First-principles data

trigonal W<sub>3</sub>Te<sub>2</sub>Se<sub>4</sub> in P3m1, #156 by r²SCAN with spin-orbit coupling => spin splitting at the top of the valence band with the r2SCAN meta-GGA 0.000 meV, r²SCAN linear spin-splitting constant α<sub>VBM</sub> 0.01 eV Å, r2SCAN Rashba fraction of the VBM spin texture 0.00 %, conduction-band-edge spin splitting calculated with r²SCAN 22 meV, r2SCAN VBM valley splitting 0.000 meV
BiAlTeO6 in P312 by r²SCAN with spin-orbit coupling => spin splitting at the top of the valence band with the r2SCAN meta-GGA 2 meV, conduction-band-edge spin splitting calculated with r²SCAN 819 meV, r2SCAN VBM valley splitting 2 meV
Cs4LiAg3Te2S2 in P2 by r²SCAN with spin-orbit coupling => spin splitting at the top of the valence band with the r2SCAN meta-GGA 0.000 meV, r²SCAN linear spin-splitting constant α<sub>VBM</sub> 0.08 eV Å, r2SCAN Rashba fraction of the VBM spin texture 11 %, fraction of the valence-band-edge spin texture along a single axis (r2SCAN) 92 %, overall uniaxial spin fraction at the valence band maximum in r²SCAN 92 %
cubic K<sub>3</sub>Ca<sub>12</sub>Bi<sub>4</sub>Se<sub>3</sub>Br<sub>9</sub> in Pm-3n, #223 by r²SCAN with spin-orbit coupling => spin splitting at the top of the valence band with the r2SCAN meta-GGA 0.000 meV, r²SCAN linear spin-splitting constant α<sub>VBM</sub> 0.00 eV Å, r2SCAN Rashba fraction of the VBM spin texture 0.00 %, conduction-band-edge spin splitting calculated with r²SCAN 0.000 meV, linear spin-splitting coefficient at the conduction band minimum (r2SCAN) 0.00 eV Å